{"formula": "a-SiO2", "case": "reaction Si-O + H2S → Si-SH + H-O of one molecule with one Si-O bond, post-reaction structure for one scissile bond (1.63 Å, chosen for a low TS), attacked Si center bound to 4 O, leaving-group O to 2 Si at 117° to the scissile bond", "xc": "r2SCAN+rVV10", "remark": "a learned potential made the glass", "Si(attacked)–O(leaving) distance [angstrom]": 2.18, "Si(attacked)–S(molecule) distance [angstrom]": 2.13, "separation between the incoming molecule's S and the transferred H [angstrom]": 2.48, "distance d(O–H) between the leaving and transferred atoms [angstrom]": 0.98}
{"formula": "porous methylated silica glass (SiCOH) containing two CH3 groups per three Si (modeled by Si27C18O45H54)", "case": "reaction Si-O + H2O → Si-OH + H-O of one molecule with one Si-O bond, at one 1.63 Å bond picked for a low product, with the attacked Si bonded to 3 O and 1 C, and the leaving O to 2 Si at an angle of 160° to the bond, with the molecule beside it, before it reacts", "xc": "r2SCAN+rVV10", "remark": "the glass is a bond-switching model", "Si(attacked)–O(leaving) distance [angstrom]": 1.63, "Si(attacked)–O(molecule) distance [angstrom]": 3.48, "separation between the incoming molecule's O and the transferred H [angstrom]": 0.97, "distance d(O–H) between the leaving and transferred atoms [angstrom]": 3.10}